ordered AlW0.5Mo1.5 in #10 / SevenNet-0 (machine-learned potential) (remark: doubtful: the cell and its end members may not have kept one structure) / mixing enthalpy with respect to P2/m WMo and P2/m AlMo: 73.95 meV/atom